We ran r2SCAN meta-GGA on VPt3Zn2 (space group P4/mmm) and found that its G is 85.5 GPa, its Young's modulus E is 225 GPa, its ν is 0.31, its ρ is 14.9 g cm⁻³, its bulk modulus under hydrostatic loading is 201 GPa and its universal anisotropy is 0.62. When uranium tetraaluminide (UAl4) (space group Imma) is calculated with r2SCAN meta-GGA, the mean Bader charge on uranium atoms is 0.78 e and the mean Bader charge on aluminum atoms is -0.20 e. We ran r2SCAN meta-GGA on Pd2CuSn (space group Pmmn) and found that its mean Bader charge on palladium atoms is -0.45 e, its mean Bader charge on copper atoms is 0.19 e and its mean Bader charge on tin atoms is 0.71 e. We ran r2SCAN meta-GGA on Sn-119 Mossbauer data on Sn3Li4Se8 (space group R-3m) and found that its isomeric shift of Sn referred to CaSnO3 or SnO2 is 1.34 mm/s, its Sn Mössbauer ΔEQ is -0.42 mm/s, its Vzz at the Sn nucleus is 5.11 ×10²¹ V/m² and its Sn-site field-gradient asymmetry parameter is 0.04. When Ni2CaBaSi2 (space group P4mm) is calculated with r²SCAN+rVV10, the G is 22.7 GPa, the Young's modulus E is 54.7 GPa, the ν is 0.21, the ρ is 4.28 g cm⁻³, the bulk modulus under hydrostatic loading is 24.9 GPa and the universal anisotropy is 2.4. We ran r2SCAN meta-GGA on IrNiCo (space group Imm2) and found that its G is 102 GPa, its Young's modulus E is 268 GPa, its ν is 0.31, its ρ is 14.2 g cm⁻³, its bulk modulus under hydrostatic loading is 240 GPa and its universal anisotropy is 1.7. When Sn-119 Mossbauer data on Sn3InCu4La2 (space group P-4m2) is calculated with r2SCAN meta-GGA, the average Mössbauer isomer shift (IS) referenced to CaSnO3 or SnO2 is 1.73 mm/s. We ran r2SCAN meta-GGA on La3CuAl3Sn2 (space group P-62m) (remark: metallic, and in good metals electrons carry most of the heat) and found that its K/μ is 1.98, its P-wave velocity VP is 4.29 km/s, its shear sound velocity is 2.36 km/s, its average sound velocity is 2.63 km/s, its θ_Debye is 268 K and its minimum lattice thermal conductivity is 0.59 W m-1 K-1.